Simulation summary

In3AlAs2PSb (Amm2, No. 38)
functional: WC
computed band gap: 0.00 eV